{"compound": "Pt3Sn(111) on NbN(001) (rock salt structure)", "method": "r2SCAN+rVV10", "work of separation W_sep [J/m2]": 2.48, "work of adhesion W_ad (at most 2γ_metal) [J/m2]": 2.48, "contact angle (CA) [degrees]": 63.0, "interlayer distance at the interface [Å]": 2.18}
{"compound": "K2SO4(100) [Pnma]/GaN(11-20) [P63mc]", "method": "r2SCAN+rVV10", "work of separation W_sep [J/m2]": 0.551, "shortest interatomic distance across the interface [Å]": 1.96, "interface dipole Δ [eV]": -1.74}